[r2SCAN] inverse perovskite Sc3AlC (remark: doubtful): density of states within about 0.2 eV of the Fermi level = 0.133 states/eV per atom
[RPBE] Ru3Pt [Imm2], +2.25% biaxial strain in the (001) plane: density of states within about 0.2 eV of the Fermi level = 1.193 states/eV per atom, mean Fermi velocity = 3.647 10⁵ m/s